First-principles data

Within DFT (LDA), GaCBr (No. 164) is found to have a V/N of 16.2 Å3/atom.
Na2SiO3 (Cmc21) (+1.2% biaxial strain in the (010) plane) was studied in HSE06@PBE, where its calculated electronic band gap equals 5.61 eV.
Within PBE+U, LuGd2Ru4Ge4 (No. 71) is found to have an a-axis length of 4.223 angstrom, a lattice parameter b of 6.919 angstrom and a c lattice constant of 13.75 angstrom.
Within rigid-ion Morse (force field), Ba3ZrSn2O9 (No. 164) is found to have a shear modulus (VRH average) of 94.83 GPa, a VRH-averaged elastic modulus E of 237.9 GPa, a c11 of 286.4 GPa, a c12 of 97.70 GPa, a c13 of 99.83 GPa and a c33 of 284.6 GPa.
Within rSCAN, Sn2Si3Ge5 (I-4m2) (+2.4% biaxial strain in the (001) plane) (remark: doubtful) is found to have a strain energy of 10.70 meV per atom.
Ag2InAlSe4 (No. 39) was studied in MACE-MPA-0 (machine-learned potential), where its enthalpy of formation equals -0.50 eV atom⁻¹.
TaReS2Se2 (No. 187) was studied in DFT-PBE (remark: doubtful: it includes the strain energy of another functional's geometry), where its enthalpy of formation equals -0.58 eV atom⁻¹.
Within r²SCAN+SOC, WCrGe2Si2 (No. 38) is found to have a V/N of 13.5 Å3/atom.
Ga4AlBi5 (I-4) was studied in PET-MAD-S 1.6 (machine-learned potential), where its frequency of the lowest Γ-point optical mode (negative values denote imaginary frequencies) equals 49.33 cm-1.
Within PBE0, HgZnSeTe (No. 160) (-2% [0001] uniaxial strain) is found to have a calculated electronic band gap of 1.09 eV.
Within MS2, SnSi5 (P3m1) is found to have an enthalpy of formation of 0.12 eV atom⁻¹.
Within DFT-PBE, Fe2Pt3Ni3 (No. 99) ([001] axis strained by +2%, remaining dimensions unchanged) is found to have a net magnetic moment μ of 1.15 μ_B/atom.